First-principles data

The Hf–B complex (Hf_Si–B_Si) in alpha-quartz SiO₂ [P3₂21] (charge 0, spin 1/2, about C1 symmetry, nucleus: O with 1 B at 1.48 Å and 1 Hf at 2.03 Å, with the most spin) was studied in DD-PBE0 on HSE06 geometries, where its a_iso(¹⁷O) equals -71.2 MHz, its anisotropic part b of the ¹⁷O hyperfine interaction (A∥ = a_iso + 2b) equals -97.3 MHz, its ¹⁷O quadrupolar coupling constant CQ equals -10.2 MHz and its integrated spin magnetization in the atom's Voronoi volume equals 0.615 electrons.
H₃PO₄ attack on a Si(OH)₃-OSiH₃ cluster representing SiO₂ with Si–O bond rupture in aqueous medium (microsolvated by 2 extra waters, 1 mol/L etchant, associative route) was studied in ωB97M-V/SMD//B3LYP-D4 (remark: this method missed its lab check), where its ΔE_elec of the reactant complex vs. separated reactants equals -42.1 kJ/mol, its electronic energy change from the separated reactants to the first intermediate (adduct) equals -20.4 kJ/mol, its TS2 electronic energy (H transfer, vs. free reactants) equals -0.2 kJ/mol, its electronic energy change from the separated reactants to transition state 3 (Si-O bond dissociation) equals -2.1 kJ/mol and its ΔEel(separated reactants → product complex) equals -40.1 kJ/mol.
Vacancy-assisted Au migration in hexagonal NbB₂ [P6/mmm] (replacing niobium, with a niobium-site vacancy as its partner) was studied in optB86b-vdW on r2SCAN geometries (remark: not checked against measurements), where its solute–vacancy binding enthalpy at 0 K (positive when the pair is bound) equals 0.86 eV.
Au(111) under 3% of biaxial tension was studied in RPBE, where its E_vac − EF equals 4.85 eV.
Within DFT (LDA), polar orthorhombic (Pca21) HfO2 with Sc on 12.5% of the cation sites and compensating vacancies on 3.12% of the O sites ((111) film at 0% biaxial strain, one quasi-random Hf28Sc4O62 cell, lowest unconstrained path found for polarization reversal in 32 formula units) (remark: not checked against measurements) is found to have a ferroelectric switching barrier of 23.7 meV per formula unit.
A S-on-N substitution (S_N) in wurtzite AlN (total magnetization (μB): 0 for q = +1, 1 for q = 0) was studied in HISS, where its configuration-coordinate difference ΔQ between the q = +1 and q = 0 equilibrium geometries equals 1.87 amu^½ Å and its maximum ionic displacement between the +1 and 0 charge states equals 0.21 Å.
Within ωB97X-D3(BJ), the pre-reactive complex of the abstraction GaF₃ + GeH₃ → GaF₂ + GeH₃F in the gas phase (S = 1/2) is found to have a gallium–fluorine distance for the bond that the reaction cleaves of 1.75 Å, a Mayer bond order of the Ga–F bond broken in the reaction of 0.99, a separation of the germanium and fluorine atoms between which the reaction forms a bond of 3.40 Å and a Ge–F Mayer BO (bond made in the reaction) of 0.03.
V_O + H near the interface of amorphous Al₂O₃ on beta-Ga₂O₃(-201) (6.0 Å deep, β-Ga₂O₃ side of interface 1) was studied in DFT-HSE06 (remark: one site in one model; the passivant doesn't stay bonded at the defect; its depth differs with its charge; not checked against measurements), where its binding energy (positive if bound) relative to a free H atom (Fermi level at the VBM of β-Ga2O3) equals 4.91 eV and its binding energy (positive if bound) relative to a free H atom (Fermi level at mid-gap of β-Ga2O3) equals 2.82 eV.
Within HSE06+D3(BJ), the W_Hf defect near the amorphous HfO₂/1L WSe₂ interface (5.9 Å from interface 1 in a-HfO₂, coordinated by 7 O) (remark: one site in one model) is found to have a total spin magnetic moment (q = +1) of 1 Bohr magnetons, a shortest bond distance from the W atom, to a neighbouring O, charge state +1 of 1.983 Å, an IAO partial charge on W (charge state +1) of 1.87 e and a largest atomic Hirshfeld spin population, on W, charge state +1 of 0.77 Bohr magnetons.
Si_2O≡Si dangling bond near the Si(001)/HfSiO₄ interface (0.7 Å into the Si from interface 1, the upper (001) face of Si against HfSiO4, total charge 0, reaction: Si• + H2O → Si-OH + H) was studied in DFT-r2SCAN (remark: one path at one site in one model; the released atom ends up bonded, not free; not checked against measurements), where its final-state energy, EFS, with the bare neutral dangling bond and H₂O in the gas phase as the energy zero equals -0.81 eV.
Within r2SCAN ΔSCF on r2SCAN+rVV10 geometries, a C atom (in C6H14NSi; bonded to 3 H and C; one of 4 alike) of reacted SiH3(NiPr2) (split into C6H14NSi (on Rh) and 3 × H (on Rh)) on clean Rh(111) (adsorbate coverage of 1.01 per nm²) (remark: not checked against measurements; other products may be lower; the hole is probably overscreened in this small cell; a charge-transfer final state, so the main line may lie higher) is found to have a C 1s CLS (reference: C bonded to 3 H and C in SiH₃(NiPr₂) gas, adsorbate-free surface WF added) of -0.57 eV.
Within HSE06 on r2SCAN geometries, W-doped α-Ga₂O₃ (R-3c) with 3.12% of the Ga sites substituted (1.3×10²¹ cm⁻³) (periodic array of neutral dopants, undoped r2SCAN lattice, site symmetry 3, no SOC) (remark: not checked against measurements) is found to have a CB velocity ratio (doped/undoped, corrected for zone folding, at the EF expected for 1 e⁻ per dopant) of 0.99, a spectral weight of the unfolded conduction band at the level corresponding to one electron per dopant of 98 %, a W character of the conduction band at the Fermi level corresponding to one electron per dopant of 0.7 % and a fraction of the conduction band on the replaced host atom prior to doping, at the filling level for one electron per dopant of 1.6 %.
Within LC-ωPBE-D3(BJ)/SMD//B3LYP-D4, H₃PO₄ attack on a GeH(SiH₃)₂-OH cluster representing SiGe with Ge–O bond rupture in aqueous medium (explicit solvation by 3 further H2O, 1 mol dm⁻³ etchant, associative mechanism as an alternative to the lowest route found) (remark: this method missed its lab check) is found to have an overall free-energy barrier ΔG‡ (25 °C, largest climb from the reactants or any earlier minimum) of 48.1 kJ/mol.
dissociation of adsorbed CH₃OH into adsorbed CH₃ and OH on the Al-terminated (110) surface of D0₂₃ ZrAl₃ was studied in harmonic transition-state theory on RPBE//rev-vdW-DF2 (remark: a lower path, on which other bonds change too, may exist), where its log₁₀ of the forward rate constant kf (s⁻¹) at 200 °C equals 0.1, its log₁₀ of the forward rate constant kf (s⁻¹) at 300 °C equals 2.4, its log₁₀ of the forward rate constant kf (s⁻¹) at 400 °C equals 4.0, its log₁₀(k_−1/s⁻¹), reverse step, per site with θ = 1 for each reacting adsorbate, T = 300 °C equals -13.8 and its base-10 logarithm of the reactive sticking coefficient at 300 °C equals -11.2.
Within PBEsol on rescaled r2SCAN geometries, interstitial S (Sᵢ) in cubic W [Pm-3n] (most favorable position, S 5-fold coordinated by W, with respect to S in gaseous S₂) (remark: not checked against measurements) is found to have a solution energy without ZPE correction of 2.77 eV and a solution energy with zero-point vibrational energy (ZPVE) evaluated at the r2SCAN level of 2.84 eV.
the reaction SiHF* → SiH* + F* on Si-terminated ZrSi2(021) (axes c < a < b) was studied in harmonic transition-state theory on r2SCAN+rVV10//rev-vdW-DF2 (remark: the same calculation in rev-vdW-DF2 missed its lab check on barriers; the barrier may be too low, as DFT didn't follow the whole path), where its log₁₀ of the forward rate constant kf (s⁻¹) at 200 °C equals 5.6, its log₁₀ of the forward rate constant kf (s⁻¹) at 300 °C equals 6.8, its log₁₀ of the forward rate constant kf (s⁻¹) at 400 °C equals 7.6 and its log₁₀(k_−1/s⁻¹), reverse step, per site with θ = 1 for each reacting adsorbate, T = 300 °C equals 2.9.
Within optB88-vdW//rev-vdW-DF2, CH₃ on the Si-terminated CoSi₂(111) surface bearing 0.7 1,4-diisopropyl-1,4-diazabutadiene ligands per nm² (1.49 nm² cell, iPr-dad: 1,4-diisopropyl-1,4-diazabutadiene) (remark: the same calculation in rev-vdW-DF2 missed its lab check on clean surfaces; the clean surface's cell may differ in width) is found to have a shift in adsorption energy vs. the clean surface (positive if weaker) of -0.02 eV.
A Ga atom (bonded to 1 O at 1.89 Å and 3 N at 1.94 to 1.96 Å; 2.6 Å from the defect's centre; 0.9 Å into the GaN from the interface at the Ga face (0001) of GaN) at interstitial H (charge -1; 2.7 Å into the GaN from the interface at the Ga face (0001) of GaN) in a stack of GaN(0001)–Al₂O₃ interface structure was studied in HSE06 ΔSCF (remark: atoms' shifts narrowly missed their lab check; one small model of the interface; the glass has partly ordered), where its XPS binding-energy shift of Ga 2p from the same atom's defect-free value equals -0.40 eV.
Within r2SCAN molecular dynamics, one impact of a neutral 25 eV Ar atom on Si(111), with one H on each top Si atom, after 5.2 exchanges per nm² of H for Cl (incident along the normal, on a line that passes 1.16 Å from Cl 2.0 Å above the top and 1.16 Å from Si 0.1 Å below the top, slab at 0 K, at the moment of the greatest force on the projectile) (remark: one trajectory, not a mean) is found to have a force on the incident particle of 21.8 eV/Å, a distance between the projectile and the nearest Cl atom of 1.80 Å, a depth of the projectile relative to the highest host atom (positive below, negative above) of -3.11 Å and an E_kin,proj of 14.73 eV.
Within RPBE-D3//r2SCAN+rVV10, O2 adsorbed on amorphous Ta2O5 with 4.7 OH per nm² (coverage 0.79 per nm², intact) (remark: not checked against measurements; one small patch, and a learned potential made the glass; the surface is metastable, as it has a lower form) is found to have an adsorption energy (negative if bound) of -0.16 eV.
An O atom (bonded to 3 Ga; 3.60 Å from the defect) at interstitial H (charge +1; as a hydroxyl; nearest metals Ga at 2.4 Å, Ga at 2.4 Å, Ga at 2.6 Å, Ga at 2.9 Å and Ga at 2.9 Å) in a-Ga-Zn-O (cation ratio Ga:Zn = 2:1) was studied in HSE06 on r2SCAN geometries (remark: such values missed their lab check; a learned potential made the glass; includes a lasting rearrangement of the glass), where its oxygen-17 quadrupolar coupling C_Q equals 4.00 MHz.
Within DFT-r2SCAN, asymmetric high-angle Σ27 GB in fcc Ir (35.4°) with (1 -4 1) and (-11 -4 5) terminating planes and interstitial C (stability rank 47 (of 148 sites, from the most stable down) by ML interatomic potential, 1.06 solute atoms per nm² of area) is found to have a shortest C–Ir interatomic distance of 1.88 Å, a net atomic charge of the C solute from Bader analysis of -0.53 e and a Voronoi cell volume of the C solute of 11.0 Å³.
An In atom (bonded to 5 O; 3.39 Å from the defect) at interstitial H (charge +1; as a hydroxyl; nearest metals Ga at 2.4 Å, Ga at 2.5 Å, In at 2.7 Å, Ga at 2.9 Å and Ga at 3.0 Å) in amorphous 2:3:1 indium-gallium-zinc oxide was studied in DFT-r2SCAN (remark: not checked against measurements; a learned potential made the glass; without the cell's charged background, about 0.2 eV higher per unit of positive charge; with the core hole its sign may differ), where its ΔEB(In 1s, initial state) with respect to the pristine-film In average equals -0.25 eV and its In 1s binding energy shift without final-state effects, relative to the same atom in the absence of the defect equals 0.05 eV.
Within DFT-HSE06, the N–In complex (N_O–In_Hf) in monoclinic HfO₂ (charge -1, spin 1/2, on the O site with 3 Hf at a mean 2.08 Å, about C1 symmetry, nucleus: O with 4 Hf at 2.13 to 2.25 Å, 2.94 Å from the atom with the most spin) (remark: this charge is never the stable one) is found to have an oxygen-17 hyperfine interaction tensor eigenvalue closest to zero of -3.38 MHz, an oxygen-17 hyperfine interaction tensor eigenvalue with the middle absolute value of -3.43 MHz, a principal component of A(¹⁷O) with the largest absolute value of -10.9 MHz and a core spin-polarisation contribution to A_iso(¹⁷O) of 1.78 MHz.
Within RPBE on r2SCAN geometries, In on Si's site in RuSi [Pm-3m] (remark: not checked against measurements) is found to have a solution energy of In relative to bulk In and bulk Si of 2.15 eV.
The etch step *AsH + HI(g) → I (on 2 Ga) + *AsH-H (HI splitting its H-I bond) on GaAs(100)-(2×2) terminated by As dimers each carrying one H (in-plane supercell area: 1.28 nm2) was studied in rev-vdW-DF2//r2SCAN+rVV10 (remark: not checked against measurements), where its intrinsic barrier from the adsorbed state equals 0.52 eV, its TS energy relative to separated reactants equals 0.19 eV, its activation energy of the reverse reaction equals 1.11 eV and its effective activation energy Ea,eff (largest uphill climb from any state to a later one) equals 0.52 eV.
initially bare cubic TaN(100), after adsorbing 20.8 H per nm² (0.77 nm² cell) was studied in rev-vdW-DF2//r2SCAN+rVV10 (remark: a rebuilt layer, which a real surface needn't reach; r2SCAN+rVV10's magnetism here may be an artefact; the slab may be too thin; the starting surface has a lower form), where its WF equals 4.50 eV and its work-function difference, modified minus unmodified surface equals 0.98 eV.
An H atom (neighbours Ga at 1.68 Å (which has 2 O), In at 1.94 Å (5 O); nearest O at 2.69 and 2.74 Å) at an O vacancy holding one H (charge 0; as H on metal; the missing O was bonded to 2 In and 1 Ga; nearest metals Ga at 1.7 Å, In at 2.0 Å, In at 2.4 Å, Ga at 3.3 Å and Zn at 3.4 Å) in a-InGaZnO₄ obtained at a quenching rate of 3 K ps⁻¹ was studied in HSE06 on r2SCAN geometries (remark: a learned potential made the glass; it may ionize in a larger cell; this form is never the stable one in HSE06), where its Ns↑ − Ns↓ in the atom's PAW sphere equals 0.011 electrons.
4H-SiC (P63mc) with Cd on 1.56% of the C sites (7.6×10²⁰ cm⁻³) (periodic array of neutral dopants, site beside 4 Si (hexagonal), at the undoped r2SCAN lattice, site symmetry 3m, no spin-orbit coupling) was studied in DFT-r2SCAN (remark: not checked against measurements), where its shift of the valence band maximum on doping, referenced to the host atomic cores equals -0.101 eV, its Bloch spectral weight of the VB edge equals 87 %, its Cd share of the VB edge equals 0.5 %, its spin splitting at the top of the valence band (E_minority − E_majority) equals 0.017 eV, its EC(doped) − EC(undoped) with the host cores aligned equals 0.057 eV and its unfolded spectral weight of the conduction band minimum equals 87 %.
Within DFT-PBEsol, B diffusion along the coincidence interface of Ru(0001) with β-Si3N4(0001) (periodic interface cell with 25:3 surface cells, 30° between the lattices, Si₃N₄ strain 2.6% × 2.6%) (remark: the same calculation in r2SCAN missed its lab check; an idealized interface) is found to have a ΔE_seg (reference: most stable solute site in bulk Ru, negative = segregation favored) of -1.78 eV.
Within HSE06 on r2SCAN geometries, a Ga atom (neighbours O at 1.84, 1.85 and 1.87 Å; nearest metal In at 2.89 Å; 1.88 Å from the defect) with the most spin in its sphere at an O vacancy with one H 3.4 Å away (charge 0; as H on metal; the missing O was bonded to 2 In and 2 Ga; the metals nearest to the vacant site are Ga at 1.9 Å, In at 2.0 Å, Zn at 2.2 Å, Ga at 2.9 Å and Zn at 3.7 Å) in amorphous In-Ga-Zn oxide (In:Ga:Zn = 3:2:1) (remark: not checked against measurements; a learned potential made the glass; this method's Ga and In couplings were 30 to 70% too small in two measured radicals; the isotropic part lacks core polarization; this form is never the stable one in HSE06) is found to have a ⁶⁹Ga isotropic hyperfine coupling constant of 1390 MHz, a smallest-magnitude principal value of the ⁶⁹Ga hyperfine tensor of 1333 MHz, a principal ⁶⁹Ga hyperfine coupling constant of intermediate magnitude of 1336 MHz and a gallium-69 principal hyperfine parameter A of largest magnitude of 1502 MHz.
Within DFT-HSE06, Li on Mg's site next to N on O's site in MgO [Fm-3m] (in its lowest form at each charge) (remark: an unsure charge correction; not checked against measurements) is found to have a pressure coefficient of the (+3/0) charge transition level with respect to the valence band edge of -27 meV/GPa and a pressure coefficient of the (+3/0) transition level relative to the conduction band, as depth below the CBM of 91 meV/GPa.